[PBEsol] MgTi3N4 in R-3m: electrical resistivity due to phonon scattering at room temperature along the least resistive direction = 41.92 uOhm cm, ratio of the resistivity along the least conductive direction to that along the most conductive = 1.82, phonon contribution to the electrical resistivity at 77 K (Ziman formula) = 3.78 uOhm cm, temperature coefficient of resistivity (TCR) due to electron-phonon scattering at room temperature = 0.44 % per K, Drude relaxation time at room temperature = 7.0 fs, PBEsol plasma energy = 3.78 eV
[r2SCAN] PaZn3 in P6_3/mmc: electrical resistivity due to phonon scattering at room temperature along the least resistive direction = 52.50 uOhm cm
[PBEsol] cubic BaNbO3: electrical resistivity due to phonon scattering at room temperature along the least resistive direction = 8.47 uOhm cm, ratio of the resistivity along the least conductive direction to that along the most conductive = 1.00, phonon contribution to the electrical resistivity at 77 K (Ziman formula) = 0.47 uOhm cm, temperature coefficient of resistivity (TCR) due to electron-phonon scattering at room temperature = 0.50 % per K, Drude relaxation time at room temperature = 25.4 fs, PBEsol plasma energy = 4.77 eV
[PBEsol] RhZr2N2 in I4/mmm: electrical resistivity due to phonon scattering at room temperature along the least resistive direction = 10.92 uOhm cm, ratio of the resistivity along the least conductive direction to that along the most conductive = 5.87, phonon contribution to the electrical resistivity at 77 K (Ziman formula) = 1.76 uOhm cm, temperature coefficient of resistivity (TCR) due to electron-phonon scattering at room temperature = 0.41 % per K, Drude relaxation time at room temperature = 11.8 fs, PBEsol plasma energy = 5.24 eV
[PBEsol] Ru5B7 in P-6m2: electrical resistivity due to phonon scattering at room temperature along the least resistive direction = 4.91 uOhm cm, ratio of the resistivity along the least conductive direction to that along the most conductive = 2.17, phonon contribution to the electrical resistivity at 77 K (Ziman formula) = 0.41 uOhm cm, temperature coefficient of resistivity (TCR) due to electron-phonon scattering at room temperature = 0.457 % per K, Drude relaxation time at room temperature = 33.7 fs, PBEsol plasma energy = 4.93 eV
[PBEsol] Zr4C3Se in R-3m: electrical resistivity due to phonon scattering at room temperature along the least resistive direction = 18.61 uOhm cm, ratio of the resistivity along the least conductive direction to that along the most conductive = 4.81, phonon contribution to the electrical resistivity at 77 K (Ziman formula) = 2.31 uOhm cm, temperature coefficient of resistivity (TCR) due to electron-phonon scattering at room temperature = 0.44 % per K, Drude relaxation time at room temperature = 20.5 fs, PBEsol plasma energy = 3.07 eV
[PBEsol] LiIrPtGa in F-43m: electrical resistivity due to phonon scattering at room temperature along the least resistive direction = 2.94 uOhm cm, ratio of the resistivity along the least conductive direction to that along the most conductive = 1.00, phonon contribution to the electrical resistivity at 77 K (Ziman formula) = 0.52 uOhm cm, temperature coefficient of resistivity (TCR) due to electron-phonon scattering at room temperature = 0.36 % per K, Drude relaxation time at room temperature = 34.5 fs, PBEsol plasma energy = 6.95 eV
[PBEsol] ZrNi2Si2 in I4/mmm: electrical resistivity due to phonon scattering at room temperature along the least resistive direction = 8.51 uOhm cm, ratio of the resistivity along the least conductive direction to that along the most conductive = 1.79, phonon contribution to the electrical resistivity at 77 K (Ziman formula) = 1.55 uOhm cm, temperature coefficient of resistivity (TCR) due to electron-phonon scattering at room temperature = 0.382 % per K, Drude relaxation time at room temperature = 14.7 fs, PBEsol plasma energy = 5.26 eV
[PBEsol] HfSe in P63/mmc: electrical resistivity due to phonon scattering at room temperature along the least resistive direction = 24.17 uOhm cm, ratio of the resistivity along the least conductive direction to that along the most conductive = 1.00, phonon contribution to the electrical resistivity at 77 K (Ziman formula) = 4.22 uOhm cm, temperature coefficient of resistivity (TCR) due to electron-phonon scattering at room temperature = 0.36 % per K, Drude relaxation time at room temperature = 16.1 fs, PBEsol plasma energy = 3.55 eV
[r2SCAN] PrPd2Al3 in P6/mmm: electrical resistivity due to phonon scattering at room temperature along the least resistive direction = 13.68 uOhm cm, ratio of the resistivity along the least conductive direction to that along the most conductive = 1.21, phonon-limited resistivity at 77 K from the Ziman formula (r2SCAN) = 2.49 uOhm cm, temperature coefficient of resistivity (TCR) due to electron-phonon scattering at room temperature, calculated with r2SCAN = 0.364 % per K, Drude mean free time of electrons at room temperature from the r2SCAN functional = 10.2 fs, ħω_p (r²SCAN) = 5.55 eV
[PBEsol] Th3C2N in P-3m1: electrical resistivity due to phonon scattering at room temperature along the least resistive direction = 43.42 uOhm cm, ratio of the resistivity along the least conductive direction to that along the most conductive = 1.24, phonon contribution to the electrical resistivity at 77 K (Ziman formula) = 3.90 uOhm cm, temperature coefficient of resistivity (TCR) due to electron-phonon scattering at room temperature = 0.41 % per K, Drude relaxation time at room temperature = 5.8 fs, PBEsol plasma energy = 4.27 eV
[PBEsol] Li5BCH2 in P-6m2: electrical resistivity due to phonon scattering at room temperature along the least resistive direction = 14.31 uOhm cm, ratio of the resistivity along the least conductive direction to that along the most conductive = 39.83, phonon contribution to the electrical resistivity at 77 K (Ziman formula) = 1.78 uOhm cm, temperature coefficient of resistivity (TCR) due to electron-phonon scattering at room temperature = 0.44 % per K, Drude relaxation time at room temperature = 15.8 fs, PBEsol plasma energy = 3.83 eV
[PBEsol] MgPd5Se in P4/mmm: electrical resistivity due to phonon scattering at room temperature along the least resistive direction = 17.06 uOhm cm, ratio of the resistivity along the least conductive direction to that along the most conductive = 1.73, phonon contribution to the electrical resistivity at 77 K (Ziman formula) = 4.29 uOhm cm, temperature coefficient of resistivity (TCR) due to electron-phonon scattering at room temperature = 0.353 % per K, Drude relaxation time at room temperature = 21.4 fs, PBEsol plasma energy = 3.11 eV
[PBEsol] Ni3Pd3Ge2Si in P-62m: electrical resistivity due to phonon scattering at room temperature along the least resistive direction = 16.08 uOhm cm, ratio of the resistivity along the least conductive direction to that along the most conductive = 1.13, phonon contribution to the electrical resistivity at 77 K (Ziman formula) = 3.00 uOhm cm, temperature coefficient of resistivity (TCR) due to electron-phonon scattering at room temperature = 0.36 % per K, Drude relaxation time at room temperature = 19.3 fs, PBEsol plasma energy = 3.82 eV
[PBEsol] D022 TaAl3 in I4/mmm: electrical resistivity due to phonon scattering at room temperature along the least resistive direction = 23.39 uOhm cm, ratio of the resistivity along the least conductive direction to that along the most conductive = 1.01, phonon contribution to the electrical resistivity at 77 K (Ziman formula) = 2.09 uOhm cm, temperature coefficient of resistivity (TCR) due to electron-phonon scattering at room temperature = 0.41 % per K, Drude relaxation time at room temperature = 52.0 fs, PBEsol plasma energy = 2.00 eV
[r2SCAN] Li2CuP in P6_3/mmc: electrical resistivity due to phonon scattering at room temperature along the least resistive direction = 22.37 uOhm cm, ratio of the resistivity along the least conductive direction to that along the most conductive = 3.27, phonon-limited resistivity at 77 K from the Ziman formula (r2SCAN) = 2.76 uOhm cm, temperature coefficient of resistivity (TCR) due to electron-phonon scattering at room temperature, calculated with r2SCAN = 0.41 % per K, Drude mean free time of electrons at room temperature from the r2SCAN functional = 25.6 fs, ħω_p (r²SCAN) = 2.56 eV
[PBEsol] Rh2IrZnAl2 in P-3m1: electrical resistivity due to phonon scattering at room temperature along the least resistive direction = 2.65 uOhm cm, ratio of the resistivity along the least conductive direction to that along the most conductive = 1.63, phonon contribution to the electrical resistivity at 77 K (Ziman formula) = 0.41 uOhm cm, temperature coefficient of resistivity (TCR) due to electron-phonon scattering at room temperature = 0.38 % per K, Drude relaxation time at room temperature = 59.3 fs, PBEsol plasma energy = 5.20 eV
[PBEsol] LiPt2Cu in R-3m: electrical resistivity due to phonon scattering at room temperature along the least resistive direction = 3.39 uOhm cm, ratio of the resistivity along the least conductive direction to that along the most conductive = 4.51, phonon contribution to the electrical resistivity at 77 K (Ziman formula) = 0.75 uOhm cm, temperature coefficient of resistivity (TCR) due to electron-phonon scattering at room temperature = 0.36 % per K, Drude relaxation time at room temperature = 24.3 fs, PBEsol plasma energy = 6.63 eV
[PBEsol] ScIr2Al in Fm-3m: electrical resistivity due to phonon scattering at room temperature along the least resistive direction = 6.94 uOhm cm, ratio of the resistivity along the least conductive direction to that along the most conductive = 1.00, phonon contribution to the electrical resistivity at 77 K (Ziman formula) = 0.97 uOhm cm, temperature coefficient of resistivity (TCR) due to electron-phonon scattering at room temperature = 0.39 % per K, Drude relaxation time at room temperature = 227.6 fs, PBEsol plasma energy = 1.76 eV
[PBEsol] CaRhN in P4_2/mmc: electrical resistivity due to phonon scattering at room temperature along the least resistive direction = 10.17 uOhm cm, ratio of the resistivity along the least conductive direction to that along the most conductive = 5.51, phonon contribution to the electrical resistivity at 77 K (Ziman formula) = 2.58 uOhm cm, temperature coefficient of resistivity (TCR) due to electron-phonon scattering at room temperature = 0.382 % per K, Drude relaxation time at room temperature = 12.3 fs, PBEsol plasma energy = 5.33 eV
[PBEsol] PaBeC in Cmcm: electrical resistivity due to phonon scattering at room temperature along the least resistive direction = 22.35 uOhm cm, ratio of the resistivity along the least conductive direction to that along the most conductive = 6.26, phonon contribution to the electrical resistivity at 77 K (Ziman formula) = 4.84 uOhm cm, temperature coefficient of resistivity (TCR) due to electron-phonon scattering at room temperature = 0.39 % per K, Drude relaxation time at room temperature = 9.6 fs, PBEsol plasma energy = 3.85 eV
[PBEsol] ThGe2 in Cmmm: electrical resistivity due to phonon scattering at room temperature along the least resistive direction = 28.20 uOhm cm, ratio of the resistivity along the least conductive direction to that along the most conductive = 2.66, phonon contribution to the electrical resistivity at 77 K (Ziman formula) = 7.99 uOhm cm, temperature coefficient of resistivity (TCR) due to electron-phonon scattering at room temperature = 0.348 % per K, Drude relaxation time at room temperature = 10.4 fs, PBEsol plasma energy = 3.40 eV
[PBEsol] Sc2InC in P6_3/mmc: electrical resistivity due to phonon scattering at room temperature along the least resistive direction = 20.95 uOhm cm, ratio of the resistivity along the least conductive direction to that along the most conductive = 34.00, phonon contribution to the electrical resistivity at 77 K (Ziman formula) = 6.15 uOhm cm, temperature coefficient of resistivity (TCR) due to electron-phonon scattering at room temperature = 0.35 % per K, Drude relaxation time at room temperature = 11.3 fs, PBEsol plasma energy = 3.74 eV
[PBEsol] Ca2GaSi3 in R3m: electrical resistivity due to phonon scattering at room temperature along the least resistive direction = 53.90 uOhm cm, ratio of the resistivity along the least conductive direction to that along the most conductive = 1.04, phonon contribution to the electrical resistivity at 77 K (Ziman formula) = 8.43 uOhm cm, temperature coefficient of resistivity (TCR) due to electron-phonon scattering at room temperature = 0.37 % per K, Drude relaxation time at room temperature = 13.4 fs, PBEsol plasma energy = 2.58 eV
[PBEsol] CaLaSi2H2 in Amm2: electrical resistivity due to phonon scattering at room temperature along the least resistive direction = 18.58 uOhm cm, ratio of the resistivity along the least conductive direction to that along the most conductive = 3.66, phonon contribution to the electrical resistivity at 77 K (Ziman formula) = 3.98 uOhm cm, temperature coefficient of resistivity (TCR) due to electron-phonon scattering at room temperature = 0.419 % per K, Drude relaxation time at room temperature = 12.4 fs, PBEsol plasma energy = 3.41 eV
[PBEsol] YMgSn in I4/mmm: electrical resistivity due to phonon scattering at room temperature along the least resistive direction = 17.40 uOhm cm, ratio of the resistivity along the least conductive direction to that along the most conductive = 2.92, phonon contribution to the electrical resistivity at 77 K (Ziman formula) = 3.61 uOhm cm, temperature coefficient of resistivity (TCR) due to electron-phonon scattering at room temperature = 0.36 % per K, Drude relaxation time at room temperature = 20.8 fs, PBEsol plasma energy = 3.25 eV
[PBEsol] LaNiP in P-6m2: electrical resistivity due to phonon scattering at room temperature along the least resistive direction = 39.17 uOhm cm, ratio of the resistivity along the least conductive direction to that along the most conductive = 2.07, resistivity of a square wire of width 8 nm at room temperature = 66.6 uOhm cm
[PBEsol] La2IrI in R-3m: electrical resistivity due to phonon scattering at room temperature along the least resistive direction = 42.79 uOhm cm, ratio of the resistivity along the least conductive direction to that along the most conductive = 10.94, phonon contribution to the electrical resistivity at 77 K (Ziman formula) = 13.44 uOhm cm, temperature coefficient of resistivity (TCR) due to electron-phonon scattering at room temperature = 0.34 % per K, Drude relaxation time at room temperature = 17.5 fs, PBEsol plasma energy = 2.13 eV
[PBEsol] SrCoRuAs2 in I-4m2: electrical resistivity due to phonon scattering at room temperature along the least resistive direction = 36.66 uOhm cm, ratio of the resistivity along the least conductive direction to that along the most conductive = 1.30, phonon contribution to the electrical resistivity at 77 K (Ziman formula) = 7.03 uOhm cm, temperature coefficient of resistivity (TCR) due to electron-phonon scattering at room temperature = 0.36 % per K, Drude relaxation time at room temperature = 11.2 fs, PBEsol plasma energy = 3.32 eV
[PBEsol] YCu2Ge2 in I4/mmm: electrical resistivity due to phonon scattering at room temperature along the least resistive direction = 12.06 uOhm cm, ratio of the resistivity along the least conductive direction to that along the most conductive = 1.04, phonon contribution to the electrical resistivity at 77 K (Ziman formula) = 2.09 uOhm cm, temperature coefficient of resistivity (TCR) due to electron-phonon scattering at room temperature = 0.359 % per K, Drude relaxation time at room temperature = 16.4 fs, PBEsol plasma energy = 4.91 eV
[r2SCAN] HfSiSe in P4/nmm: electrical resistivity due to phonon scattering at room temperature along the least resistive direction = 10.27 uOhm cm, ratio of the resistivity along the least conductive direction to that along the most conductive = 10.76, phonon-limited resistivity at 77 K from the Ziman formula (r2SCAN) = 1.93 uOhm cm, temperature coefficient of resistivity (TCR) due to electron-phonon scattering at room temperature, calculated with r2SCAN = 0.39 % per K, Drude mean free time of electrons at room temperature from the r2SCAN functional = 26.9 fs, ħω_p (r²SCAN) = 3.51 eV
[PBEsol] LaPdAl3 in I4mm: electrical resistivity due to phonon scattering at room temperature along the least resistive direction = 23.23 uOhm cm, ratio of the resistivity along the least conductive direction to that along the most conductive = 1.47, phonon contribution to the electrical resistivity at 77 K (Ziman formula) = 4.21 uOhm cm, temperature coefficient of resistivity (TCR) due to electron-phonon scattering at room temperature = 0.37 % per K, Drude relaxation time at room temperature = 10.5 fs, PBEsol plasma energy = 4.24 eV